At the a mean-field microkinetic model on r²SCAN+rVV10//rev-vdW-DF2 (worse than guessing on published processes) level, thermal Ru ALD on Ru(0001) with [Ru(CH$_{2}$CHCH$_{2}$)$_{2}$(cod)] as precursor and (CH$_{3}$)$_{3}$CNH$_{2}$ as co-reactant (doses: 10 Pa for 2 s then 100 Pa for 10 s, with 5 s purges, cod: 1,5-cyclooctadiene) (remark: this model missed its lab check; the model has no sink for the precursor's carbon, so any that stays limits growth; no growth of Ru, with solid C favoured; that may be false, as this functional puts deposition too far uphill) shows a net Ru growth per cycle at 100 °C of 0.00 atoms/nm², a net Ru growth per cycle at 200 °C of 0.00 atoms/nm², a net Ru growth per cycle at 300 °C of 0.00 atoms/nm² and a net Ru growth per cycle at 400 °C of 0.00 atoms/nm².